Computed values

Formula	Space group	Method	Remark	Formation energy referenced to the R3 phases of NaScTi2O6 and NaScSn2O6 [meV/atom]
SnTiScNaO6	#146	optB88-vdW	doubtful: it includes the strain energy of another functional's geometry	-0.612